Compound	Case	Method	Remark	Result
InP(110) (clean surface)	Mo atom (in ClMoO2; bonded to 2 O and Cl, and to P of the surface) of the adsorbed product of the step MoO2Cl2 → MoO2Cl* + Cl*, surface coverage 0.68 nm⁻²	r2SCAN on r2SCAN+rVV10 geometries	the product may have lower forms; less sure, as electrons probably drifted into a level that the hole pulls down	Bader charge of Mo (with the core hole, counting its charge) 1.72 e; adsorbate's gain of Bader electrons with the core hole (which overstates the charge transfer) 0.95
TMA precursor adsorbed on bare GaAs(110)	molecular adsorbate, areal density 0.74 nm⁻²	r2SCAN+rVV10	this method missed its lab check	adsorption energy (against half a free Al2Me6 molecule) -0.68 eV
low-density a-InGaZnO4 (ρ = 5.24 g/cm³)	O atom (bonded to 2 Ga and 1 Zn at 1.83 to 1.94 Å), undefected host, quenched structure no. 6	r2SCAN	such values missed their lab check; a learned potential made the glass	quadrupole coupling C_Q of ¹⁷O 5.35 MHz; field-gradient asymmetry η 0.54
wurtzite AlN with Y on 25% of the cation sites	stress-free, one quasi-random Al36Y12N48 cell	LDA	the same calculation in r2SCAN+rVV10 missed its lab check	optical permittivity perpendicular to c 5.36; optical permittivity along c 5.46
pair of neutral Na and Ar atoms in vacuum	for the lowest-energy unrestricted determinant found	scalar-relativistic r2SCAN	-	net number of unpaired spins (0.125 Å apart) 1; net number of unpaired spins (0.15 Å apart) 1; net number of unpaired spins (0.2 Å apart) 1; net number of unpaired spins (0.25 Å apart) 1; net number of unpaired spins (0.35 Å apart) 3; net number of unpaired spins (0.4 Å apart) 3
gaseous CClBr2I	name: dibromochloroiodomethane	PBE0-D3(BJ)//ωB97X-D3(BJ)	not checked against measurements	vertical electron affinity 1.05 eV; adiabatic electron affinity 1.93 eV; anion vertical detachment energy 2.81 eV
gas-phase insertion reaction of SiH2 with SiH2Cl2 giving SiH2ClSiH2Cl	-	transition-state theory with Eckart tunneling on PW6B95-D3(BJ)//ωB97X-D3(BJ)	the same calculation in ωB97M-V missed its lab check on rates; overstated, as the saddle lies below the reactants; may be far slower at low pressure	log10 of the rate constant in cm³ molecule⁻¹ s⁻¹ (100 °C, high-pressure limit) -9.4; log10 of the rate constant in cm³ molecule⁻¹ s⁻¹ (200 °C, high-pressure limit) -9.5; log10 of the rate constant in cm³ molecule⁻¹ s⁻¹ (300 °C, high-pressure limit) -9.9; log10 of the rate constant in cm³ molecule⁻¹ s⁻¹ (400 °C, high-pressure limit) -10.4
Hf0.5Zr0.5O2:(Sc,F) in the polar Pca2₁ phase, 6.25% cation-site Sc and 3.12% anion-site F	no applied stress, random alloy modelled by one Hf15Zr15Sc2O62F2 SQS, single-domain, axis convention: 1 the longest axis, 3 parallel to P on the fluorite-referenced branch	PBEsol	not checked against measurements	piezoelectric constant e33 -1.32 C/m²; piezoelectric constant e31 -1.52 C/m²; piezoelectric constant e32 -1.54 C/m²; piezoelectric constant e15 -0.26 C/m²; piezoelectric constant e24 0.65 C/m²